scalar-relativistic r2SCAN run on an isolated pair of neutral O and Ru atoms, lowest electronic state found, spin-unrestricted finished: net number of unpaired spins (0.45 Å apart) = 2, net number of unpaired spins (0.5 Å apart) = 2, net number of unpaired spins (0.6 Å apart) = 2, net number of unpaired spins (0.7 Å apart) = 0.00, net number of unpaired spins (0.8 Å apart) = 0.00, net number of unpaired spins (0.9 Å apart) = 0.00
PBEsol ΔSCF on r2SCAN geometries run on monoclinic HfO2(010) between TiN(001) electrodes with 7.5 more O per nm², Ti atom (bonded to 5 N at 1.91 to 2.09 Å; 2.1 Å from the defect's centre; 0.4 Å into the electrode from the electrode's outer plane) at an O vacancy (1.6 Å into the monoclinic HfO2(010) from the electrode's outer plane) in a stack (remark: atoms' shifts narrowly missed their lab check; one small model of the interface; a lower structure may be missing) finished: core-level Ti 2p3/2 binding energy (from the Fermi level, calibrated to one measured line) = 455.70 eV, core-level Ti 2p binding-energy shift (relative to the mean line inside the electrode without the defect) = 0.13 eV, initial-state part of the Ti 2p shift (relative to the mean line inside the electrode without the defect) = -0.13 eV, final-state (screening) part of the Ti 2p shift (relative to the mean line inside the electrode without the defect) = 0.26 eV
r2SCAN ΔSCF on r2SCAN+rVV10 geometries run on dehydrated a-SiO2 (strained, exposed Si sites, 1.4 free OH nm⁻²), O atom (in C5HF6O2; bonded to C) of reacted hexafluoroacetylacetone (enol) (split into C5HF6O2 (on Si) and H (on O)), surface coverage 0.69 nm⁻² (remark: its lab check passed, but had no case like this; one small patch, and a learned potential made the glass; the surface is metastable, as it has a lower form; other products may be lower) finished: core-level O 1s binding energy (from the vacuum level of the adsorbate-free surface, calibrated to one measured line) = 537.86 eV, core-level O 1s binding-energy shift (relative to the substrate's own line) = -0.31 eV, initial-state part of the O 1s shift (relative to the substrate's own line) = 0.19 eV, final-state (screening) part of the O 1s shift (relative to the substrate's own line) = -0.50 eV
r2SCAN+rVV10 run on Ge:Hf0.5Zr0.5O2 in the antipolar Pbca phase, 6.25 cation% Ge, epitaxially strained to the (111) plane of the polar phase at -1% biaxial strain, in its own lowest-energy orientation, single Hf15Zr15Ge2O64 SQS finished: volume per cation site = 32.80 Å³, mean in-plane stress (positive if tensile) = -1.1 GPa
r2SCAN ΔSCF run on In-Ga-Zn oxide (amorphous, 1:1:2 metal atomic ratio), In atom (with a share of the trapped electrons; neighbours O at 2.13, 2.18, 2.22 and 2.25 Å; nearest metal Ga at 2.86 Å; 1.76 Å from the defect) at an O vacancy (charge 0; the missing O was bonded to 1 In, 1 Ga and 1 Zn; nearest metals Ga at 1.4 Å, In at 1.8 Å, Zn at 2.4 Å, Zn at 3.2 Å and Zn at 3.3 Å) (remark: not checked against measurements; a learned potential made the glass) finished: core-level In 3d binding-energy shift (relative to its element's mean in the defect-free film) = -0.11 eV
r2SCAN+rVV10 run on single Cr atom on S-deficient freestanding monolayer 1H-WS2, one S atom removed from the top surface, relaxed adsorption geometry, approach from above (remark: this method missed its lab check) finished: height above the sheet's mid-plane = 2.09 Å
rev-vdW-DF2 run on adsorbed SiH3Cl on the silicon-terminated (210) surface of HfSi (indexed with b < c < a) finished: shortest bond from adsorbate Si to surface Hf = 2.66 Å, shortest bond from adsorbate Si to surface Si = 2.87 Å, shortest bond from adsorbate H to surface Hf = 1.96 Å, shortest bond from adsorbate Cl to surface Hf = 2.78 Å, longest Si-H bond length within the adsorbate = 1.64 Å, Si-Cl bond length within the adsorbate = 2.30 Å
DFT-HSE06 run on HfZrO4 (Cmmm), interstitial Al (remark: a lower state may be missing; the host's gap may be too narrow; this method missed its lab check) finished: transition level above valence band (+3/+2) = 4.91 eV, transition level below conduction band (+3/+2) = 0.41 eV
PBEsol ΔSCF on HSE06+D3(BJ) geometries run on h-BN on monolayer MoS2, mean line of the regular B atoms inside the h-BN in a stack (remark: one small model of the interface) finished: core-level B 1s binding energy (from the valence band maximum of monolayer MoS2, calibrated to one measured line) = 189.47 eV
optB88-vdW//r2SCAN+rVV10 run on amorphous WO3 with 4.1 OH per nm² (a model of tungsten's native oxide), reaction O-H* + MoCl5 → O-MoCl4* + HCl at a full inhibitor layer of (dimethylamino)trimethylsilane (bound by SiMe3(NMe2) + H* → SiC3H9* + C2H7N; 2.7 per nm²), 1.46 nm² cell (remark: not checked against measurements; from a constrained structure, not a true saddle; may be too low, as electrons probably enter the slab's coarsely sampled conduction band; one patch of a glass that a learned potential made; the true top may be higher) finished: transition-state energy (relative to the separated reactants) = 1.77 eV, activation barrier (from the adsorbed state) = 2.42 eV, shift of the transition-state energy by the inhibitor (inhibited less uninhibited surface, each at its best site) = 2.15 eV
a collision-limit estimate on PBE0-D3(BJ) run on gas-phase reaction GeCl(OiPr)3 → GeCl(OiPr)2 + OiPr (remark: not checked against measurements) finished: log10 of an upper bound on the high-pressure rate constant in s⁻¹ (200 °C) = -18.6, log10 of an upper bound on the high-pressure rate constant in s⁻¹ (300 °C) = -11.7, log10 of an upper bound on the high-pressure rate constant in s⁻¹ (400 °C) = -6.8
DFT-r2SCAN run on N on O's site in amorphous InGaZnO4 of low density (4.75 g/cm³), at an O site originally bonded to Ga at 1.83 Å, In at 2.10 Å, In at 2.21 Å (remark: a learned potential made the glass; not checked against measurements, and a related check on crystals missed; a single hole may be bound too weakly; one site in one model) finished: effective correlation energy U = 1.16 eV
PBE0-D4//rev-vdW-DF2 run on solid Cu2(C10H19N2)2 (C10H19N2 has SMILES CC(C)(C)N=C1CCC(C)(C)[N-]1), molecular crystal, space group P21/c, Z = 2 in the primitive cell (remark: the same calculation in rev-vdW-DF2 missed its lab check on differences between like compounds; melting and decomposition are ignored; this method overstates metal-organics' vapor pressures, on average over tenfold; a very soft mode may overstate the entropy and pressure) finished: log10 of the vapor pressure in Pa (25 °C) = -5.5, log10 of the vapor pressure in Pa (200 °C) = 3.0, log10 of the vapor pressure in Pa (250 °C) = 4.3, log10 of the vapor pressure in Pa (300 °C) = 5.4, sublimation temperature at a vapor pressure of 1 Torr = 447 K
CCSD(T)//ωB97X-D3(BJ) run on gas-phase dissociative electron attachment e⁻ + SbMe2(NHMe) → SbMe(NHMe)⁻ + CH3 (remark: not checked against measurements) finished: thermochemical threshold energy at 0 K = 1.52 eV
LAK on r2SCAN geometries run on In-Ga-Zn oxide (amorphous, 4:2:3 metal atomic ratio), O atom (bonded to 2 In and 1 Zn; 3.22 Å from the defect) at an O vacancy holding one H (charge +1; as H on metal; the missing O was bonded to 1 In, 1 Ga and 1 Zn; nearest metals Ga at 1.8 Å, In at 2.1 Å, Zn at 2.4 Å, In at 3.2 Å and Zn at 3.3 Å) (remark: such values missed their lab check; a learned potential made the glass) finished: quadrupole coupling C_Q of ¹⁷O = 4.61 MHz
DFT-PBEsol run on LaRhZn (Pnma), geometry optimized at the r²SCAN level, axis convention b < a < c finished: product ρλ of resistivity and mean free path (constant mean free path, along a) = 29.4 ×10⁻¹⁶ Ω m², product ρλ of resistivity and mean free path (constant mean free path, along b) = 16.4 ×10⁻¹⁶ Ω m², product ρλ of resistivity and mean free path (constant mean free path, along c) = 33.4 ×10⁻¹⁶ Ω m², product ρλ of resistivity and mean free path (constant mean free path, from the conductivity's mean over directions) = 24.0 ×10⁻¹⁶ Ω m²
ωB97M-V//ωB97X-D3(BJ) run on gaseous Si(nBu)Cl2, name: butyldichlorosilicon (remark: not checked against measurements) finished: vertical ionization energy = 8.00 eV, adiabatic ionization energy = 6.63 eV, vertical electron affinity = 1.34 eV, anion vertical detachment energy = 3.00 eV
RPBE run on RhAl (Pm-3m), Co on Rh's site (remark: it's magnetic in only some functionals) finished: local magnetic moment of the Co defect atom along the cell's = 0.00 μB
DFT-PBEsol run on AlN(10-10) with NH2 and H coadsorbed one per site on all first-layer Al and N atoms respectively, band of the antisymmetric N-H stretch of weakly hydrogen-bonded NH2 bonded to Al (6 modes per cell) at the reacting site before the step N-H* + HfCl4 → N-HfCl3* + HCl, cell covering 0.9 square nanometres (remark: not checked against measurements; rough, from few k-points) finished: infrared intensity (per cell, summed over both in-plane directions) = 140 km/mol
r2SCAN+rVV10 run on NH2/NH-terminated β-Si3N4(0001) (6.0 NH2 nm⁻², 6.0 NH nm⁻²), loss peak (mostly the N-H stretch of weakly hydrogen-bonded NH bonded to two Si) in the infrared difference spectrum (after less before, reacting groups only, field normal to the surface, 20 cm-1 line width) of the step N-H* + SiH3(NiPr2) → N-SiH3* + HNiPr2, cell covering 1.5 square nanometres (remark: such values missed their lab check in r2SCAN+rVV10; the product may have lower forms) finished: harmonic wavenumber = 3383 cm-1
LAK + Boltzmann transport with a constant mean free path run on Pt2Ga (Pmma), structure optimized with r2SCAN, axes chosen so that a > c > b (remark: the same calculation in r2SCAN missed its lab check) finished: ordinary weak-field Hall coefficient at 295 K (negative if electron-like) (field along a) = -11.6 ×10⁻¹⁰ m³/C, ordinary weak-field Hall coefficient at 295 K (negative if electron-like) (field along b) = -27.3 ×10⁻¹⁰ m³/C, ordinary weak-field Hall coefficient at 295 K (negative if electron-like) (field along c) = 8.88 ×10⁻¹⁰ m³/C, ordinary weak-field Hall coefficient at 295 K (negative if electron-like) (averaged over directions) = -10.0 ×10⁻¹⁰ m³/C
optB88-vdW//rev-vdW-DF2 run on SiBr2I2(ads) on NbSi2(10-12) with Si termination (remark: the same calculation in rev-vdW-DF2 missed its lab check) finished: adsorption energy (negative if bound) = -0.84 eV, formation energy (against HBr(g), SiH4(g), HI(g) and H2(g)) = -3.74 eV
DFT-HSE06 run on oxygen vacancy (V_O) in amorphous indium gallium zinc oxide with In:Ga:Zn = 2:3:1, averaged over 10 sites with 1 In and 2 Ga around the O site (remark: a learned potential made the glass; not checked against measurements; the RPA puts such levels lower in energy; some of its traps are shallow in r2SCAN, and may ionise in a larger cell) finished: transition level below conduction band (+2/0) = 0.04 eV, transition level below conduction band (+2/0, after any downhill hop at each charge) = -0.10 eV, transition level below conduction band (+2/0, with both charges kept at one site) = 0.11 eV
DFT-r2SCAN run on wurtzite zinc oxide (P6_3mc), nearest-neighbor V(O)–V(Zn) pair, charge 0, atom: Zn with 4 O at 1.89 to 2.02 Å, 3.1 Å from the defect finished: Bader charge of Zn (ground state) = 1.27 e, change in the Bader charge of Zn (from the perfect crystal) = 0.00 e
r2SCAN+rVV10 on rev-vdW-DF2 geometries run on surface-hydroxylated alpha-Al2O3(0001) with bridged OH groups at an areal density of 15.3 nm⁻², ordered monolayer of the aminosilane C8H21NSi (O-H* + R-SiMe2(NMe2) → O-SiMe2R* + HNMe2, R = butyl), packing density 2.04 molecules/nm², 2 per supercell (remark: this kind of calculation missed its lab check; such changes were mostly too negative) finished: change in work function on coating (the step in the vacuum level, with no band bending) = 0.37 eV
HSE06 ΔSCF on r2SCAN+rVV10 geometries run on hydroxylated monoclinic ZrO2(-111), with 4.5 bridging OH per nm², C atom (in C12H33HfN4; bonded to 2 H, N and C; one of 4 alike) of reacted Hf(NEtMe)4 (turned into C12H33HfN4 (with H from the slab, on O and Zr)), coverage 0.75 per nm² (remark: its lab check passed, but had no case like this; other products may be lower) finished: core-level C 1s binding energy (from the vacuum level of the adsorbate-free surface, calibrated to one measured line) = 290.40 eV
PBEsol + Boltzmann transport with a constant mean free path run on bcc vanadium, r²SCAN geometry (remark: the same calculation in r2SCAN missed its lab check) finished: ordinary weak-field Hall coefficient at 295 K (negative if electron-like) = 0.686 ×10⁻¹⁰ m³/C
B3LYP-D4/C-PCM run on intermediate in the aqueous cleavage of the Si-H bond of SiH(SiH3)2-H (a cluster model of silicon) by H2F3⁻, 3 further explicit waters, etchant at 1 mol/L, associative path; at this point: adduct finished: Si-H distance (bond to the leaving group) = 1.489 Å, Si-F distance (new bond) = 1.945 Å, angle between the new bond and the bond to the leaving group = 86 degrees
HISS run on As• defect bonded to one each of Al, Ga and In near the Al2O3/In0.5Ga0.5As(001) (As-terminated) interface, 1.1 Å into the In0.5Ga0.5As from interface 1, the upper As-terminated (001) face of In0.5Ga0.5As against Al2O3, Fermi level at the VBM of In0.5Ga0.5As, against H2 molecules (remark: one site in one model; not checked against measurements) finished: formation energy from the H-passivated site (charge +1) = -0.07 eV, formation energy from the H-passivated site (charge 0) = 0.61 eV, formation energy from the H-passivated site (charge -1) = 1.38 eV
harmonic transition-state theory on r2SCAN+rVV10//rev-vdW-DF2 run on the reaction CHCHCHO* → CHCHCH* + O* on Cu(111) (remark: the same calculation in rev-vdW-DF2 missed its lab check on barriers) finished: log10 of the forward rate constant in s⁻¹ (200 °C) = -2.2, log10 of the forward rate constant in s⁻¹ (300 °C) = 0.4, log10 of the forward rate constant in s⁻¹ (400 °C) = 2.2, log10 of the backward rate constant in s⁻¹ (300 °C, per site at unit coverages) = 3.4
DFT-HSE06 run on MnP-type platinum silicide, geometry optimized at the r²SCAN level, axis convention b < a < c (remark: the lattice has imaginary phonons at 295 K in one or more functionals) finished: mean Fermi velocity = 9.41 ×10⁵ m/s
CCSD(T)//ωB97X-D3(BJ) run on gas-phase dissociative electron attachment e⁻ + AlMe(OMe) → Al(OMe) + CH3⁻ (remark: not checked against measurements) finished: thermochemical threshold energy at 0 K = 1.28 eV